compound, symmetry, case, observed, method, remark, result
AgCuCdSiSe4, I-4, temperature: 300, -, DFT (PBEsol), -, "largest principal value of the PBEsol BTE lattice thermal conductivity tensor at 300 K 1.38 W/m-K; κl,avg (300 K, isotopically pure, BTE, PBEsol) 1.32 W/m-K; relative contribution of four-phonon processes to the scattering of heat-carrying modes at 300 K, from the Boltzmann transport equation with the PBEsol functional 25.3 %; MFP above which phonons contribute half of κL at 300 K from the Boltzmann transport equation with PBEsol 45.6 nm; a-axis lattice thermal conductivity at 300 K (BTE, PBEsol) 1.38 W/m-K; lattice thermal conductivity along the b axis at 300 K from the Boltzmann transport equation with PBEsol 1.38 W/m-K"
ilmenite-type ZnSnO3, R-3, temperature: 300, -, DFT (PBEsol), -, "largest principal value of the PBEsol BTE lattice thermal conductivity tensor at 300 K 6.68 W/m-K; κl,avg (300 K, isotopically pure, BTE, PBEsol) 6.31 W/m-K; relative contribution of four-phonon processes to the scattering of heat-carrying modes at 300 K, from the Boltzmann transport equation with the PBEsol functional 13.0 %; MFP above which phonons contribute half of κL at 300 K from the Boltzmann transport equation with PBEsol 42.5 nm; a-axis lattice thermal conductivity at 300 K (BTE, PBEsol) 6.68 W/m-K; lattice thermal conductivity along the b axis at 300 K from the Boltzmann transport equation with PBEsol 6.68 W/m-K"
gadolinium chloride Gd2Cl3, C2/m, temperature: 300, -, DFT (PBEsol), without scattering by spins, "largest principal value of the PBEsol BTE lattice thermal conductivity tensor at 300 K 4.80 W/m-K; κl,avg (300 K, isotopically pure, BTE, PBEsol) 3.00 W/m-K; a-axis lattice thermal conductivity at 300 K (BTE, PBEsol) 1.59 W/m-K; lattice thermal conductivity along the b axis at 300 K from the Boltzmann transport equation with PBEsol 4.80 W/m-K; PBEsol phonon thermal conductivity in the c direction at 300 K from the Boltzmann transport equation 1.73 W/m-K"
CaGa10O16, R3m, "temperature: 300, grain: 20", -, DFT (PBEsol), -, "largest principal value of the PBEsol BTE lattice thermal conductivity tensor at 300 K 5.70 W/m-K; κl,avg (300 K, isotopically pure, BTE, PBEsol) 4.65 W/m-K; relative contribution of four-phonon processes to the scattering of heat-carrying modes at 300 K, from the Boltzmann transport equation with the PBEsol functional 6.8 %; MFP above which phonons contribute half of κL at 300 K from the Boltzmann transport equation with PBEsol 38.9 nm; a-axis lattice thermal conductivity at 300 K (BTE, PBEsol) 4.11 W/m-K; lattice thermal conductivity along the b axis at 300 K from the Boltzmann transport equation with PBEsol 4.11 W/m-K"
Zn2GeSiN4, Pmn21, temperature: 300, -, DFT (PBEsol), -, "largest principal value of the PBEsol BTE lattice thermal conductivity tensor at 300 K 62.37 W/m-K; κl,avg (300 K, isotopically pure, BTE, PBEsol) 61.79 W/m-K; relative contribution of four-phonon processes to the scattering of heat-carrying modes at 300 K, from the Boltzmann transport equation with the PBEsol functional 3.9 %; MFP above which phonons contribute half of κL at 300 K from the Boltzmann transport equation with PBEsol 566.7 nm; a-axis lattice thermal conductivity at 300 K (BTE, PBEsol) 59.38 W/m-K; lattice thermal conductivity along the b axis at 300 K from the Boltzmann transport equation with PBEsol 49.64 W/m-K"
gallium telluride Ga2Te5, I4/m, temperature: 300, -, DFT (PBEsol), -, "largest principal value of the PBEsol BTE lattice thermal conductivity tensor at 300 K 3.07 W/m-K; κl,avg (300 K, isotopically pure, BTE, PBEsol) 2.48 W/m-K; relative contribution of four-phonon processes to the scattering of heat-carrying modes at 300 K, from the Boltzmann transport equation with the PBEsol functional 10.0 %; MFP above which phonons contribute half of κL at 300 K from the Boltzmann transport equation with PBEsol 36.3 nm; a-axis lattice thermal conductivity at 300 K (BTE, PBEsol) 2.11 W/m-K; lattice thermal conductivity along the b axis at 300 K from the Boltzmann transport equation with PBEsol 2.11 W/m-K"
lanthanum yttrium scandium oxide LaY3Sc4O12, Pm, temperature: 300, -, DFT (PBEsol), -, "largest principal value of the PBEsol BTE lattice thermal conductivity tensor at 300 K 2.86 W/m-K; κl,avg (300 K, isotopically pure, BTE, PBEsol) 2.68 W/m-K; relative contribution of four-phonon processes to the scattering of heat-carrying modes at 300 K, from the Boltzmann transport equation with the PBEsol functional 14.7 %; MFP above which phonons contribute half of κL at 300 K from the Boltzmann transport equation with PBEsol 28.4 nm; a-axis lattice thermal conductivity at 300 K (BTE, PBEsol) 2.71 W/m-K; lattice thermal conductivity along the b axis at 300 K from the Boltzmann transport equation with PBEsol 2.47 W/m-K"
MgSb2O4, P42/mbc, temperature: 300, -, DFT (PBEsol), -, "largest principal value of the PBEsol BTE lattice thermal conductivity tensor at 300 K 3.07 W/m-K; κl,avg (300 K, isotopically pure, BTE, PBEsol) 2.27 W/m-K; relative contribution of four-phonon processes to the scattering of heat-carrying modes at 300 K, from the Boltzmann transport equation with the PBEsol functional 28.2 %; MFP above which phonons contribute half of κL at 300 K from the Boltzmann transport equation with PBEsol 5.1 nm; a-axis lattice thermal conductivity at 300 K (BTE, PBEsol) 1.82 W/m-K; lattice thermal conductivity along the b axis at 300 K from the Boltzmann transport equation with PBEsol 1.82 W/m-K"
Ni2GeO4, Fd-3m, temperature: 300, -, DFT (PBEsol), without scattering by spins, "largest principal value of the PBEsol BTE lattice thermal conductivity tensor at 300 K 31.27 W/m-K; κl,avg (300 K, isotopically pure, BTE, PBEsol) 32.18 W/m-K; a-axis lattice thermal conductivity at 300 K (BTE, PBEsol) 31.27 W/m-K; lattice thermal conductivity along the b axis at 300 K from the Boltzmann transport equation with PBEsol 31.27 W/m-K; PBEsol phonon thermal conductivity in the c direction at 300 K from the Boltzmann transport equation 31.27 W/m-K"
magnesiochromite (MgCr2O4), -, temperature: 300, -, DFT (PBEsol), without scattering by spins, "largest principal value of the PBEsol BTE lattice thermal conductivity tensor at 300 K 35.10 W/m-K; κl,avg (300 K, isotopically pure, BTE, PBEsol) 35.57 W/m-K; a-axis lattice thermal conductivity at 300 K (BTE, PBEsol) 35.10 W/m-K; lattice thermal conductivity along the b axis at 300 K from the Boltzmann transport equation with PBEsol 35.10 W/m-K; PBEsol phonon thermal conductivity in the c direction at 300 K from the Boltzmann transport equation 35.10 W/m-K"
Ca3Ge2O7, Cmc21, "temperature: 300, grain: 20", -, DFT (PBEsol), -, "largest principal value of the PBEsol BTE lattice thermal conductivity tensor at 300 K 5.07 W/m-K; κl,avg (300 K, isotopically pure, BTE, PBEsol) 4.81 W/m-K; relative contribution of four-phonon processes to the scattering of heat-carrying modes at 300 K, from the Boltzmann transport equation with the PBEsol functional 6.5 %; MFP above which phonons contribute half of κL at 300 K from the Boltzmann transport equation with PBEsol 38.7 nm; a-axis lattice thermal conductivity at 300 K (BTE, PBEsol) 4.58 W/m-K; lattice thermal conductivity along the b axis at 300 K from the Boltzmann transport equation with PBEsol 4.72 W/m-K"
huntite-type YGa3(BO3)4, -, "temperature: 300, grain: 20", -, DFT (PBEsol), -, "largest principal value of the PBEsol BTE lattice thermal conductivity tensor at 300 K 4.40 W/m-K; κl,avg (300 K, isotopically pure, BTE, PBEsol) 3.63 W/m-K; relative contribution of four-phonon processes to the scattering of heat-carrying modes at 300 K, from the Boltzmann transport equation with the PBEsol functional 18.3 %; MFP above which phonons contribute half of κL at 300 K from the Boltzmann transport equation with PBEsol 6.9 nm; a-axis lattice thermal conductivity at 300 K (BTE, PBEsol) 3.19 W/m-K; lattice thermal conductivity along the b axis at 300 K from the Boltzmann transport equation with PBEsol 3.19 W/m-K"
Li2MgSiS4, Pmn21, temperature: 300, -, DFT (PBEsol), -, "largest principal value of the PBEsol BTE lattice thermal conductivity tensor at 300 K 8.61 W/m-K; κl,avg (300 K, isotopically pure, BTE, PBEsol) 7.39 W/m-K; relative contribution of four-phonon processes to the scattering of heat-carrying modes at 300 K, from the Boltzmann transport equation with the PBEsol functional 13.6 %; MFP above which phonons contribute half of κL at 300 K from the Boltzmann transport equation with PBEsol 68.4 nm; a-axis lattice thermal conductivity at 300 K (BTE, PBEsol) 8.60 W/m-K; lattice thermal conductivity along the b axis at 300 K from the Boltzmann transport equation with PBEsol 4.63 W/m-K"
titanium vanadium oxide TiV2O4, Fd-3m, temperature: 300, -, DFT (PBEsol), without scattering by spins, "largest principal value of the PBEsol BTE lattice thermal conductivity tensor at 300 K 2.24 W/m-K; κl,avg (300 K, isotopically pure, BTE, PBEsol) 2.24 W/m-K; a-axis lattice thermal conductivity at 300 K (BTE, PBEsol) 2.24 W/m-K; lattice thermal conductivity along the b axis at 300 K from the Boltzmann transport equation with PBEsol 2.24 W/m-K; PBEsol phonon thermal conductivity in the c direction at 300 K from the Boltzmann transport equation 2.24 W/m-K"
AgInTeSe, I212121, temperature: 300, -, DFT (PBEsol), without scattering by electrons, "largest principal value of the PBEsol BTE lattice thermal conductivity tensor at 300 K 1.39 W/m-K; κl,avg (300 K, isotopically pure, BTE, PBEsol) 1.36 W/m-K; a-axis lattice thermal conductivity at 300 K (BTE, PBEsol) 1.36 W/m-K; lattice thermal conductivity along the b axis at 300 K from the Boltzmann transport equation with PBEsol 1.39 W/m-K; PBEsol phonon thermal conductivity in the c direction at 300 K from the Boltzmann transport equation 1.33 W/m-K"
ZnMnGa4S8, P-4, temperature: 300, -, DFT (PBEsol), without scattering by spins, "largest principal value of the PBEsol BTE lattice thermal conductivity tensor at 300 K 12.10 W/m-K; κl,avg (300 K, isotopically pure, BTE, PBEsol) 10.13 W/m-K; a-axis lattice thermal conductivity at 300 K (BTE, PBEsol) 8.88 W/m-K; lattice thermal conductivity along the b axis at 300 K from the Boltzmann transport equation with PBEsol 8.88 W/m-K; PBEsol phonon thermal conductivity in the c direction at 300 K from the Boltzmann transport equation 12.10 W/m-K"
sodium cerium sulfide NaCe4S5, I4/m, temperature: 300, -, DFT (PBEsol), "without scattering by electrons or spins; metallic, and in good metals electrons carry most of the heat; the lattice part leaves out scattering by electrons, so may be too high", "largest principal value of the PBEsol BTE lattice thermal conductivity tensor at 300 K 49.59 W/m-K; κl,avg (300 K, isotopically pure, BTE, PBEsol) 36.87 W/m-K; a-axis lattice thermal conductivity at 300 K (BTE, PBEsol) 29.60 W/m-K; lattice thermal conductivity along the b axis at 300 K from the Boltzmann transport equation with PBEsol 29.60 W/m-K; PBEsol phonon thermal conductivity in the c direction at 300 K from the Boltzmann transport equation 49.59 W/m-K"
chalcopyrite MgSiAs2, I-42d, "temperature: 300, grain: 20", -, DFT (PBEsol), -, "largest principal value of the PBEsol BTE lattice thermal conductivity tensor at 300 K 11.81 W/m-K; κl,avg (300 K, isotopically pure, BTE, PBEsol) 11.62 W/m-K; relative contribution of four-phonon processes to the scattering of heat-carrying modes at 300 K, from the Boltzmann transport equation with the PBEsol functional 12.0 %; MFP above which phonons contribute half of κL at 300 K from the Boltzmann transport equation with PBEsol 135.4 nm; a-axis lattice thermal conductivity at 300 K (BTE, PBEsol) 11.81 W/m-K; lattice thermal conductivity along the b axis at 300 K from the Boltzmann transport equation with PBEsol 11.81 W/m-K"
aluminum bismuth antimonide Al2BiSb, I-42d, temperature: 300, -, DFT (PBEsol), -, "largest principal value of the PBEsol BTE lattice thermal conductivity tensor at 300 K 13.21 W/m-K; κl,avg (300 K, isotopically pure, BTE, PBEsol) 12.62 W/m-K; relative contribution of four-phonon processes to the scattering of heat-carrying modes at 300 K, from the Boltzmann transport equation with the PBEsol functional 17.3 %; MFP above which phonons contribute half of κL at 300 K from the Boltzmann transport equation with PBEsol 301.8 nm; a-axis lattice thermal conductivity at 300 K (BTE, PBEsol) 13.21 W/m-K; lattice thermal conductivity along the b axis at 300 K from the Boltzmann transport equation with PBEsol 13.21 W/m-K"
magnesium nickel oxide Mg3NiO4, Pm-3m, temperature: 300, -, DFT (PBEsol), without scattering by spins, "largest principal value of the PBEsol BTE lattice thermal conductivity tensor at 300 K 33.49 W/m-K; κl,avg (300 K, isotopically pure, BTE, PBEsol) 35.52 W/m-K; a-axis lattice thermal conductivity at 300 K (BTE, PBEsol) 33.49 W/m-K; lattice thermal conductivity along the b axis at 300 K from the Boltzmann transport equation with PBEsol 33.49 W/m-K; PBEsol phonon thermal conductivity in the c direction at 300 K from the Boltzmann transport equation 33.49 W/m-K"
BaLa2PtO5, P4/mbm, temperature: 300, -, DFT (PBEsol), -, "largest principal value of the PBEsol BTE lattice thermal conductivity tensor at 300 K 2.45 W/m-K; κl,avg (300 K, isotopically pure, BTE, PBEsol) 2.37 W/m-K; relative contribution of four-phonon processes to the scattering of heat-carrying modes at 300 K, from the Boltzmann transport equation with the PBEsol functional 12.9 %; MFP above which phonons contribute half of κL at 300 K from the Boltzmann transport equation with PBEsol 6.4 nm; a-axis lattice thermal conductivity at 300 K (BTE, PBEsol) 2.32 W/m-K; lattice thermal conductivity along the b axis at 300 K from the Boltzmann transport equation with PBEsol 2.32 W/m-K"
Sr2GeO4, P21/c, temperature: 300, -, DFT (PBEsol), -, "largest principal value of the PBEsol BTE lattice thermal conductivity tensor at 300 K 2.24 W/m-K; κl,avg (300 K, isotopically pure, BTE, PBEsol) 1.81 W/m-K; relative contribution of four-phonon processes to the scattering of heat-carrying modes at 300 K, from the Boltzmann transport equation with the PBEsol functional 11.0 %; MFP above which phonons contribute half of κL at 300 K from the Boltzmann transport equation with PBEsol 13.0 nm; a-axis lattice thermal conductivity at 300 K (BTE, PBEsol) 1.60 W/m-K; lattice thermal conductivity along the b axis at 300 K from the Boltzmann transport equation with PBEsol 2.24 W/m-K"
gallium arsenide GaAs, -, temperature: 300, "thermal conductivity = 0.44 W/(cm K) (zincblende, 300 K)", DFT (PBEsol), -, "largest principal value of the PBEsol BTE lattice thermal conductivity tensor at 300 K 38.03 W/m-K; κl,avg (300 K, isotopically pure, BTE, PBEsol) 38.72 W/m-K; relative contribution of four-phonon processes to the scattering of heat-carrying modes at 300 K, from the Boltzmann transport equation with the PBEsol functional 11.8 %; MFP above which phonons contribute half of κL at 300 K from the Boltzmann transport equation with PBEsol 242.1 nm; a-axis lattice thermal conductivity at 300 K (BTE, PBEsol) 38.03 W/m-K; lattice thermal conductivity along the b axis at 300 K from the Boltzmann transport equation with PBEsol 38.03 W/m-K"
Mg4Te3S, Pmm2, temperature: 300, -, DFT (PBEsol), -, "largest principal value of the PBEsol BTE lattice thermal conductivity tensor at 300 K 6.65 W/m-K; κl,avg (300 K, isotopically pure, BTE, PBEsol) 5.70 W/m-K; relative contribution of four-phonon processes to the scattering of heat-carrying modes at 300 K, from the Boltzmann transport equation with the PBEsol functional 16.9 %; MFP above which phonons contribute half of κL at 300 K from the Boltzmann transport equation with PBEsol 76.9 nm; a-axis lattice thermal conductivity at 300 K (BTE, PBEsol) 6.65 W/m-K; lattice thermal conductivity along the b axis at 300 K from the Boltzmann transport equation with PBEsol 5.04 W/m-K"
wolframite-type ZnMoO4, -, temperature: 300, -, DFT (PBEsol), -, "largest principal value of the PBEsol BTE lattice thermal conductivity tensor at 300 K 5.26 W/m-K; κl,avg (300 K, isotopically pure, BTE, PBEsol) 3.56 W/m-K; relative contribution of four-phonon processes to the scattering of heat-carrying modes at 300 K, from the Boltzmann transport equation with the PBEsol functional 10.3 %; MFP above which phonons contribute half of κL at 300 K from the Boltzmann transport equation with PBEsol 6.9 nm; a-axis lattice thermal conductivity at 300 K (BTE, PBEsol) 3.49 W/m-K; lattice thermal conductivity along the b axis at 300 K from the Boltzmann transport equation with PBEsol 1.87 W/m-K"
PtSnSe, P213, "temperature: 300, grain: 20", -, DFT (PBEsol), -, "largest principal value of the PBEsol BTE lattice thermal conductivity tensor at 300 K 12.63 W/m-K; κl,avg (300 K, isotopically pure, BTE, PBEsol) 12.89 W/m-K; relative contribution of four-phonon processes to the scattering of heat-carrying modes at 300 K, from the Boltzmann transport equation with the PBEsol functional 3.4 %; MFP above which phonons contribute half of κL at 300 K from the Boltzmann transport equation with PBEsol 141.2 nm; a-axis lattice thermal conductivity at 300 K (BTE, PBEsol) 12.63 W/m-K; lattice thermal conductivity along the b axis at 300 K from the Boltzmann transport equation with PBEsol 12.63 W/m-K"
titanium aluminum oxide Ti3Al2O, P4132, temperature: 300, -, DFT (PBEsol), "without scattering by electrons; metallic, and in good metals electrons carry most of the heat; the lattice part leaves out scattering by electrons, so may be too high", "largest principal value of the PBEsol BTE lattice thermal conductivity tensor at 300 K 16.41 W/m-K; κl,avg (300 K, isotopically pure, BTE, PBEsol) 16.82 W/m-K; a-axis lattice thermal conductivity at 300 K (BTE, PBEsol) 16.41 W/m-K; lattice thermal conductivity along the b axis at 300 K from the Boltzmann transport equation with PBEsol 16.41 W/m-K; PBEsol phonon thermal conductivity in the c direction at 300 K from the Boltzmann transport equation 16.41 W/m-K"
chalcopyrite AgGaTe2, -, temperature: 300, "thermal conductivity = 1 W/(m K) (chalcopyrite, 300 K)", DFT (PBEsol), -, "largest principal value of the PBEsol BTE lattice thermal conductivity tensor at 300 K 2.47 W/m-K; κl,avg (300 K, isotopically pure, BTE, PBEsol) 2.48 W/m-K; relative contribution of four-phonon processes to the scattering of heat-carrying modes at 300 K, from the Boltzmann transport equation with the PBEsol functional 24.1 %; MFP above which phonons contribute half of κL at 300 K from the Boltzmann transport equation with PBEsol 101.8 nm; a-axis lattice thermal conductivity at 300 K (BTE, PBEsol) 2.46 W/m-K; lattice thermal conductivity along the b axis at 300 K from the Boltzmann transport equation with PBEsol 2.46 W/m-K"
copper gallium aluminum telluride Cu2GaAlTe4, I-4, temperature: 300, -, DFT (PBEsol), -, "largest principal value of the PBEsol BTE lattice thermal conductivity tensor at 300 K 12.21 W/m-K; κl,avg (300 K, isotopically pure, BTE, PBEsol) 12.41 W/m-K; relative contribution of four-phonon processes to the scattering of heat-carrying modes at 300 K, from the Boltzmann transport equation with the PBEsol functional 17.0 %; MFP above which phonons contribute half of κL at 300 K from the Boltzmann transport equation with PBEsol 310.9 nm; a-axis lattice thermal conductivity at 300 K (BTE, PBEsol) 12.21 W/m-K; lattice thermal conductivity along the b axis at 300 K from the Boltzmann transport equation with PBEsol 12.21 W/m-K"
BaY2S4, Pnma, temperature: 300, -, DFT (PBEsol), -, "largest principal value of the PBEsol BTE lattice thermal conductivity tensor at 300 K 4.49 W/m-K; κl,avg (300 K, isotopically pure, BTE, PBEsol) 2.94 W/m-K; relative contribution of four-phonon processes to the scattering of heat-carrying modes at 300 K, from the Boltzmann transport equation with the PBEsol functional 4.7 %; MFP above which phonons contribute half of κL at 300 K from the Boltzmann transport equation with PBEsol 32.9 nm; a-axis lattice thermal conductivity at 300 K (BTE, PBEsol) 2.10 W/m-K; lattice thermal conductivity along the b axis at 300 K from the Boltzmann transport equation with PBEsol 4.49 W/m-K"
SrZrO3, Pnma, temperature: 300, "thermal conductivity = 0.0226 W/(cm K) (ceramic, 298.2 K, 88% dense)", DFT (PBEsol), -, "largest principal value of the PBEsol BTE lattice thermal conductivity tensor at 300 K 3.64 W/m-K; κl,avg (300 K, isotopically pure, BTE, PBEsol) 3.51 W/m-K; relative contribution of four-phonon processes to the scattering of heat-carrying modes at 300 K, from the Boltzmann transport equation with the PBEsol functional 11.1 %; MFP above which phonons contribute half of κL at 300 K from the Boltzmann transport equation with PBEsol 20.3 nm; a-axis lattice thermal conductivity at 300 K (BTE, PBEsol) 3.42 W/m-K; lattice thermal conductivity along the b axis at 300 K from the Boltzmann transport equation with PBEsol 3.64 W/m-K"
zirconium rhodium oxide Zr3RhO, Cmcm, temperature: 300, -, DFT (PBEsol), "without scattering by electrons; metallic, and in good metals electrons carry most of the heat; the lattice part leaves out scattering by electrons, so may be too high", "largest principal value of the PBEsol BTE lattice thermal conductivity tensor at 300 K 5.85 W/m-K; κl,avg (300 K, isotopically pure, BTE, PBEsol) 5.21 W/m-K; a-axis lattice thermal conductivity at 300 K (BTE, PBEsol) 5.85 W/m-K; lattice thermal conductivity along the b axis at 300 K from the Boltzmann transport equation with PBEsol 4.21 W/m-K; PBEsol phonon thermal conductivity in the c direction at 300 K from the Boltzmann transport equation 5.33 W/m-K"